{"compound": "HCOOH* dissociation into HCOO* + H* on the Ru(10-15) surface at an acac coverage of 1.8 nm⁻²", "system": "1.69 nm² cell, acac: acetylacetonate", "method": "harmonic transition-state theory on RPBE//rev-vdW-DF2", "remark": "the barrier may be far too high, as the path may not begin at the reactant's lowest pose; any barrier to entering the layer is left out", "decadic logarithm of the reactive sticking coefficient at 300 °C in the absence of blocking by the layer": -2.0}
{"compound": "reaction Ir(cod)(Cp)* → Ir(Cp)* + cod* on Ir(211) precovered with 7.7 CO per nm²", "system": "1.82 nm² cell, cod: 1,5-cyclooctadiene", "method": "harmonic transition-state theory on RPBE//rev-vdW-DF2", "remark": "the barrier may be too high, as the path starts above the reactants' lowest state; no saddle was found on the path; may be too fast, as any rise to the separated fragments isn't counted", "decadic logarithm of the reactive sticking coefficient at 300 °C in the absence of blocking by the layer": -79.5}